DFT results

Stillinger-Weber (force field) run on Cd₄SSeTe₂ (space group R3m) finished: frequency of the lowest Γ-point optical mode (negative values denote imaginary frequencies) = 41.76 1/cm
HSE run on AlB₂P₃ (space group P3m1) finished: frequency of the lowest Γ-point optical mode (negative values denote imaginary frequencies) = 122.2 1/cm
GGA-PBEsol run on K₂CuAuO₄ (space group Amm2), with the lattice vectors of Rb₂CuAuO₄ finished: frequency of the lowest Γ-point optical mode (negative values denote imaginary frequencies) = 57.38 1/cm
HSE run on Sr₂LuWO₆ (space group C2/m) finished: frequency of the lowest Γ-point optical mode (negative values denote imaginary frequencies) = 72.62 1/cm
GGA-PBEsol run on Cs4SeS5 (space group Cm), on the lattice of Fr4SeS5 finished: frequency of the lowest Γ-point optical mode (negative values denote imaginary frequencies) = 27.23 1/cm
HSE run on GdVO₄ (gadolinium vanadate) (space group P2/c), with the lattice vectors of GdTaO₄ finished: frequency of the lowest Γ-point optical mode (negative values denote imaginary frequencies) = -95.81 1/cm
GGA-PBEsol run on Ag₂Au₂SnPbO₄ (space group C2), -0.5% equibiaxial strain in (001) finished: frequency of the lowest Γ-point optical mode (negative values denote imaginary frequencies) = 25.72 1/cm
r²SCAN run on BaSnZnSb₂ (space group Cmc2₁) finished: frequency of the lowest Γ-point optical mode (negative values denote imaginary frequencies) = 44.77 1/cm
B3LYP run on Ta₄Rh₄Ga₂BiSb (space group I4̄) finished: frequency of the lowest Γ-point optical mode (negative values denote imaginary frequencies) = 89.19 1/cm
HSE run on NbVTa₂ (space group Fm3̄m) finished: frequency of the lowest Γ-point optical mode (negative values denote imaginary frequencies) = 115.0 1/cm
PET-OMAD-S (machine-learned potential) run on Ga₄B₃P₇ (space group R3m) finished: frequency of the lowest Γ-point optical mode (negative values denote imaginary frequencies) = 51.90 1/cm, directionally averaged lattice thermal conductivity κL at 300 K = 31.90 W/(m K), κ_lat ⊥ c at 300 K = 35.58 W/(m K), κL,c(300 K) = 24.54 W/(m K), lattice thermal conductivity (κxx + κyy + κzz)/3 at 300 K with one isotope per element = 33.60 W/(m K)
r²SCAN run on Pb2CaSbBr2Cl (space group P4/mmm) finished: frequency of the lowest Γ-point optical mode (negative values denote imaginary frequencies) = 21.32 1/cm